[HSE06 ΔSCF on r²SCAN geometries] amorphous InGaZnO4, Zn atom (neighbours O at 1.92, 1.93 and 2.02 Å; H at 1.87 Å; nearest metal Ga at 2.93 Å; 1.87 Å from the defect) at an O vacancy holding one H (charge +1; as H on metal; the missing O was bonded to 2 In and 2 Zn; nearest metals Zn at 1.9 Å, In at 2.0 Å, In at 2.4 Å, Zn at 2.5 Å and Zn at 3.8 Å) (remark: not checked against measurements; a learned potential made the glass; without the cell's charged background, about 0.2 eV higher per unit of positive charge): ΔBE(Zn 2p) relative to the Zn mean in the defect-free film = 0.18 eV